First-principles data

* BaSrAlNbO6 (I4/mmm): SevenNet-l3i5 (machine-learned potential) (remark: doubtful: the cell and its end members may not have kept one structure) energy of mixing from Sr2AlNbO6 and Ba2AlNbO6 in the P4/mmm structure 5.418 meV/atom
* BaSr<sub>3</sub>Al<sub>2</sub>Nb<sub>2</sub>O<sub>12</sub> (I4mm): rSCAN (remark: doubtful: it includes the strain energy of another functional's geometry) energy of mixing from Sr2AlNbO6 and Ba2AlNbO6 in the P4/mmm structure 2.764 meV/atom